r²SCAN+rVV10 predicts that hexagonal MoSe2(0001) covered by tetragonal AlInAs2(112) [zincblende (110)] has a work per unit area to separate the interface into two free surfaces of 0.262 J/m2, a shortest interatomic distance across the interface of 3.45 Å and an interfacial dipole energy of -0.0224 eV.
r²SCAN+rVV10 gives Pm-3m HfRu(110) on Pm-3m ZrRu(110), fit 2 a work per unit area to separate the interface into two free surfaces of 4.38 J/m2, a shortest interatomic distance across the interface of 2.79 Å and a work function of the film minus that of the substrate of 0.157 eV.
r²SCAN+rVV10 predicts that Fm-3m Cs2PbCl6(100) on Ia-3 In2O3(100) has a shortest interatomic distance across the interface of 2.11 Å.
r²SCAN+rVV10 predicts that orthorhombic Ba2ZnSb2(010) covered by rutile IrO2(110) has a shortest interatomic distance across the interface of 2.23 Å and an interfacial dipole energy of 3.43 eV.
r²SCAN+rVV10 predicts that rhombohedral CaCN2(01-12) covered by hexagonal Ta3AlC2(0001) (remark: this method failed a lab check: work of separation) has a work per unit area to separate the interface into two free surfaces of 1.33 J/m2.
r²SCAN+DMFT at 600 K, paramagnetic predicts that IrCrO4 (#109) (double counting: following, kelvin: 600) has a PM-state E_gap (DMFT) of 0.0 eV, a maximum persistent local magnetic moment along one axis in the paramagnetic state (DMFT) of 2.74 Bohr magnetons and a largest DMFT instantaneous local moment m_inst along the spin quantisation axis of 2.96 Bohr magnetons.
r²SCAN+rVV10 predicts that Pm-3m CsAu(110) on Cmcm AgCuS(010) has a work per unit area to separate the interface into two free surfaces of 0.850 J/m2, a shortest interatomic distance across the interface of 2.55 Å and an interfacial dipole energy of -3.21 eV.
r²SCAN+rVV10 gives rhombohedral NdAlO3(10-14) covered by tetragonal CuInS2(110) a work per unit area to separate the interface into two free surfaces of 0.732 J/m2, a shortest interatomic distance across the interface of 2.01 Å and an interfacial dipole energy of 0.896 eV.
r²SCAN+rVV10 predicts that cubic ZrO2(110) covered by rhombohedral KLaO2(10-14), fit 2 has a work per unit area to separate the interface into two free surfaces of 1.77 J/m2, a shortest interatomic distance across the interface of 2.14 Å and an interfacial dipole energy of -2.27 eV.
DFT-r2SCAN predicts that ordered NiGe0.125Si0.875 (#2) has a magnetization M of 0.00 μB/atom.
r²SCAN+rVV10 predicts that cubic GaP(110) covered by cubic YP(100) has a shortest interatomic distance across the interface of 2.22 Å and an interfacial dipole energy of -0.574 eV.
r²SCAN+rVV10 with HSE06 band edges predicts that orthorhombic Y3Ge5(011) on cubic GaAs(100) (remark: this method failed a lab check: a barrier's change between two metals on one substrate) has a Schottky barrier Φn of 1.06 eV and a Schottky barrier Φp of 0.245 eV.